DFT results

TiCr₂, (10-10) film, approx. thickness 8 Å, Mn instead of the outermost Cr / optPBE-vdW / D(E) averaged from about 0.2 eV below to about 0.2 eV above E_F: 1.140 states/eV per atom / spin polarisation near the Fermi level: -0.07 % / max. atomic spin moment m_s: 2.127 Bohr magnetons
Hf₂ZnC, (10-10) film, thickness t ≈ 8 Å (ordered-cell indices), Pb substitution at the outermost Zn sites / GGA-PBEsol (remark: doubtful) / D(E) averaged from about 0.2 eV below to about 0.2 eV above E_F: 0.525 states/eV per atom